{"compound": "reactant complex of the gas-phase protolysis Pt(acac)2 + H2O2 → Pt(acac)(OOH) + Hacac", "system": "singlet; Hacac: acetylacetone (enol), acac: acetylacetonate", "method": "ωB97X-D3(BJ)", "relative entropy at 298 K and 1 bar (vs. separated reactants) [J/(mol K)]": -144.0, "Σq_Hirshfeld (atoms of reactant 1) [e]": 0.15}
{"compound": "Ga3AlP4", "space_group": "P-43m", "system": "Be on Al's site, an ordered alloy, in the growth that favours it most, with chemical potentials relative to the elements of -0.23 eV for Be and -1.01 eV for Al", "method": "r2SCAN with HSE06 band edges + a hydrogenic model with r2SCAN's band mass", "remark": "not checked against measurements", "formation energy in the 0 charge state with the Fermi level at the valence band maximum [eV]": 1.01}
{"compound": "Al2O3-covered GaN(0001)", "system": "Ga atom (bonded to 1 H at 1.77 Å, 3 N at 1.98 to 2.09 Å and 1 O at 2.04 Å; bonded to the added H; 0.7 Å into the GaN from the interface at the Ga face (0001) of GaN) at interstitial H (charge -1; 0.1 Å into the amorphous Al2O3 from the interface at the Ga face (0001) of GaN) in a stack", "method": "r2SCAN ΔSCF on HSE06 geometries", "remark": "atoms' shifts narrowly missed their lab check; one small model of the interface; the glass has partly ordered", "Ga 2p core-level shift (CLS) referenced to the same atom in the defect-free cell [eV]": -0.82}
{"compound": "Al2O3/Ge(001)", "system": "added N atom (bonded to 3 Ge at 1.91 to 1.92 Å; 1.2 Å into the Ge from the interface) at a Ge dangling bond (backed by three Ge) with N in place of the Ge (charge -1; spin moment 1 μB; 1.2 Å into the Ge from the interface) in a stack", "method": "HSE06 ΔSCF", "remark": "atoms' shifts narrowly missed their lab check; one small model of the interface; the mean of any spin-split line", "N 1s peak position in binding energy (zero at the Ge VBM, one-point experimental calibration) [eV]": 396.54}
{"compound": "the reaction Ni(Me-amd)2(g) + 7 CH3CH2OH(g) → Ni(s) + 7 CH2CHOH(g) + 2 N2(g) + 8 CH4(g)", "system": "Me-amd: N,N'-dimethylacetamidinate", "method": "ωB97M(2) with measured sublimation enthalpies", "remark": "the same calculation in ωB97M-V missed its lab check", "change in enthalpy on reaction, ΔH, at 298 K [eV]": 1.24}
{"compound": "MgO", "space_group": "Fm-3m", "system": "Li on Mg's site next to Sc on Mg's site, charge +1, spin 1/2, about Cs symmetry, nucleus: Li with 6 O at 1.95 to 2.32 Å, part of the defect, 2.32 Å from the atom with the most spin", "method": "PBEsol on HSE06 geometries", "remark": "HSE06, which gave the structure, may spread the hole too far", "isotropic hyperfine constant a(⁷Li) [MHz]": -2.05, "axial component b of the ⁷Li hyperfine tensor (A∥ = A_iso + 2b) [MHz]": 0.79, "quadrupole coupling constant χ(⁷Li) [MHz]": -0.04, "atomic spin population (Voronoi partitioning) [electrons]": 0.001}
{"compound": "a Ge dangling bond (backed by two Ge and one O) with added SH near the interface of HfO2 on Ge(001)", "system": "0.3 Å into the Ge from interface 2, the lower (001) face of Ge against HfO2", "method": "HSE06 hybrid DFT", "remark": "one site in one model; one charge is only metastable; a lower structure may be missing; the passivant also bonds to other atoms; this method missed its lab check", "thermodynamic charge-state transition energy (+2/+1) from the top of the germanium valence band [eV]": 0.72}
{"compound": "WSi2", "system": "step along [1-11] on the (110) surface, C11b structure, unreconstructed, one layer high, from the vicinal (4 3 -1) surface with terraces 13.7 Å wide, second lowest-energy edge termination in PBEsol at midway chemical potentials, whose least coordinated atom is Si with 5 neighbours, with 1 more Si atom per period than the crystal and its terraces would have, mean over the W atoms with 8 neighbours within 3.13 Å", "method": "DFT (PBEsol)", "displacement Δz from the ideal bulk site along the outward normal of the vicinal surface [Å]": -0.14, "mean signed deviation of bond lengths from their bulk values [%]": -1.4, "centroid of the occupied d-projected DOS with respect to EF [eV]": -2.41}
{"compound": "wurtzite ZnO", "space_group": "P63mc", "system": "Ga_Zn-Na_Zn pair, charge 0, C1 symmetry, local vibrational mode: the highest of 3 found about its light atoms, mostly of atoms other than the defect's Na", "method": "r2SCAN meta-GGA", "remark": "the defect has a further local mode, which wasn't calculated", "fractional contribution to the kinetic energy of the mode from one oxygen atom located 2.21 Å from the defect sodium": 0.79, "fractional contribution to the mode kinetic energy from a Ga atom in the neighbourhood of the defect": 0.07, "fractional contribution of a nearby oxygen atom to the kinetic energy of the mode (greater of 2 such contributions)": 0.05, "modal KE fraction (nearby O, lower value of 2)": 0.02}
{"compound": "NbB2", "space_group": "P6/mmm", "system": "point defect Ge_i", "method": "PBEsol on r2SCAN geometries", "remark": "not checked against measurements; it pushes an atom of B off its site", "solution energy of Ge relative to bulk Ge [eV]": 9.37}
{"compound": "α-SiO2 (cristobalite) (101) functionalized with 4.9 NH2 groups per nm²", "system": "etch step (*O)SiF3 + HCl(g) → *OH + SiClF3(g) (HCl breaking the last Si-O back bond; once the site has reacted with 2 HF), 1.63 nm² slab model", "method": "r2SCAN+rVV10", "remark": "the surface is metastable, as it has a lower form", "calculated thin-slab energy gap before the reaction step, taking surface states into account [eV]": 5.47, "calculated energy gap Eg of the thin slab with its surface states at the transition state [eV]": 5.44, "calculated Eg (thin slab with surface states, after the step, any gaseous product desorbed) [eV]": 5.46}
{"compound": "4H-SiC", "system": "point defect Au_Si, 4H polytype, charge 0, spin 3/2, on the hexagonal site of Si, about C3v symmetry, nucleus: C with 3 Si at 1.85 to 1.86 Å and 1 Au at 2.12 Å, 2.12 Å from the atom with the most spin, mean of 3 alike", "method": "r2SCAN on HSE06 geometries", "remark": "in a test radical the isotropic part was over 25% off the all-electron value", "¹³C isotropic hyperfine parameter a_iso [MHz]": 20.1, "¹³C anisotropic hyperfine parameter b (A∥ = a + 2b) [MHz]": 10.8}
{"compound": "short-circuited Cr(001)/BaTiO3(001)/Cr(001) capacitor with a tetragonal P4mm film", "system": "17 cation planes thick, ending in BaO, bcc Cr strained to fit the film, started as one domain", "method": "r2SCAN+rVV10", "remark": "not checked against measurements", "algebraically smaller principal strain of the electrode made commensurate with the film (compression negative) [%]": -0.6, "higher principal misfit strain in the electrode fitted to the film (+ tensile, − compressive) [%]": -0.6}
{"compound": "Ta", "space_group": "Im-3m", "system": "kink in the step along [1-11] on the (110) surface, calculated on vicinal (11 7 -2) with 9.0 Å wide terraces and a kink–kink distance of 7.6 Å, no reconstruction", "method": "DFT (PBEsol)", "remark": "not checked against measurements; not converged with the slab's thickness or the k-mesh; depends on the convention for the step's length, here its perpendicular projection", "kink formation energy of one of its two sorts of kink [meV]": 111}
{"compound": "threefold-coordinated Si atom (O_3≡Si•) near the interface of SiO2 on Si(001) (model 2)", "system": "2.6 Å into the amorphous SiO2 from interface 1, total charge 0, reaction: Si-H + H2S → Si-SH + H2", "method": "HSE06 hybrid DFT", "remark": "one path at one site in one model; not checked against measurements", "energy of the initial state with respect to a lone neutral passivated site and a free H2S molecule [eV]": 0.23, "product-state energy referenced to the isolated neutral passivated defect and gaseous H2S [eV]": 0.48}
{"compound": "bilayer of boron phosphide on WSSe (S-W-Se from the bottom) in AbA Cb stacking", "system": "registry given bottom first, anions in caps, strained to a shared lattice constant a", "method": "HSE06 on r2SCAN+rVV10 geometries", "remark": "not checked against measurements", "calculated bandgap energy [eV]": 1.02}
{"compound": "gaseous GaHFCl", "system": "name: chlorofluorohydridogallium", "method": "G0W0@ωB97X-D3(BJ)//ωB97X-D3(BJ)", "BE of occupied level 1 (levels counted from the highest, degeneracies grouped) [eV]": 12.2}
{"compound": "gaseous SeMe(OtBu)⁺", "system": "doublet, cation of: (tert-butoxo)(methyl)selenium", "method": "ωB97X-D3(BJ)", "center-to-ligand Se-C separation [Å]": 1.905, "Se–O separation [Å]": 1.705, "C-Se-O bond angle [deg]": 96}
{"compound": "thermal ALD of TiAl on Al-terminated γ-TiAl(110) from TiCpCl3, then Al(CH3CH(CH2)CH3)3", "system": "doses: 10 Pa for 2 s then 100 Pa for 10 s, with 5 s purges", "method": "a mean-field microkinetic model on r2SCAN+rVV10//rev-vdW-DF2 (worse than guessing on published processes)", "remark": "this model missed its lab check; the model has no sink for the precursor's carbon, so any that stays limits growth; saturation is unsure, as dense layers rebuild the surface; the slab's lower magnetic state isn't used; no growth of TiAl, with solid TiC favoured; that may be false, as this functional puts deposition too far uphill", "net number of Al atoms deposited per unit area per cycle at 100 °C [atoms/nm²]": 0.00, "net number of Ti atoms deposited per unit area per cycle at 100 °C [atoms/nm²]": 0.00}
{"compound": "BN", "space_group": "F-43m", "system": "point defect N_B, charge +1, spin 1/2, about C3v symmetry, nucleus: B with 4 N at 1.51 to 1.57 Å, 1.51 Å from the atom with the most spin, mean of 3 alike", "method": "r2SCAN on HSE06 geometries", "remark": "the sign means little, as η is near 1", "e²qQ/h for ¹¹B [MHz]": -0.34}
{"compound": "thermal ALD of MoSi2 on Si-terminated hexagonal MoSi2(10-11) from MoI4, then Si2H6", "system": "doses: 10 Pa for 2 s then 100 Pa for 10 s, with 5 s purges", "method": "a mean-field microkinetic model on r2SCAN+rVV10//rev-vdW-DF2 (worse than guessing on published processes)", "remark": "this model missed its lab check; growth from the precursor alone may be false; saturation is unsure, as dense layers rebuild the surface; unlimited, CVD-like growth from an endless supply of gas, with solid MoI2 favoured", "net number of Mo atoms deposited per unit area per cycle at 400 °C [atoms/nm²]": 500, "net number of Si atoms deposited per unit area per cycle at 400 °C [atoms/nm²]": 1000}
{"compound": "clean Si0.75Ge0.25(001)-2×1", "system": "band of the symmetric P-H stretch of PH2 bonded to Si (one mode per cell) at the reacting site after the step PH3(g) → PH2* + H* (at the two atoms of one dimer (bare Si and bare Si)), 2.4 nm² cell", "method": "DFT (PBEsol)", "remark": "the product may have lower forms", "harm. freq. [cm^-1]": 2266}
{"compound": "HF2⁻-induced splitting of the Ge–N bond in the oxidized germanium nitride surface model GeF3-NH2 under aqueous conditions", "system": "extra explicit waters: 3, etchant: 1 M, mechanism: associative", "method": "ωB97M-V/SMD//B3LYP-D4", "remark": "this method missed its lab check; the change with temperature is unreliable; another path, with a much lower barrier, may be taken instead", "maximum Gibbs energy rise from the reactants or any minimum to a later transition state at 80 °C [kJ mol⁻¹]": 67.7, "log₁₀(k_TST/s⁻¹) per bond (80 °C, [etchant] = 1 M)": 2.9}
{"compound": "the gas-phase silylation SiH2I2 + SiH2Cl2 → SiH2ISiHCl2 + HI", "method": "PBE0-D3(BJ)//ωB97X-D3(BJ)", "remark": "not checked against measurements", "298 K reaction enthalpy [kJ mol⁻¹]": 68.4}